First-principles data

Compound, System, Functional, Remark, "min. d(C–Ru), adsorbate C to surface Ru [angstrom]", Largest adsorption-induced change in C-C bond length [angstrom], Largest adsorption-induced change in Ru-C bond length [angstrom]
bis(cyclopentadienyl)ruthenium adsorbed on a bare Ru(10-10) slab, "adsorbed without dissociation, 1.09/nm²", r2SCAN+rVV10, "at best metastable, as a reacted form is lower in r2SCAN+rVV10", 2.37, 0.036, -0.035